DFT results

Crystal & Space group & Theory & ε_2^inter(0.5 eV) & ε_2^inter(0.75 eV) & ε_2^inter(1 eV) & ε_2^inter(1.25 eV) & ε_2^inter(1.5 eV) & ε_2^inter(2 eV) \\
\hline
monoclinic IrZn11Zr & C2/m, no. 12 & DFT-r2SCAN & 92 & 67 & 46 & 34 & 27 & 19 \\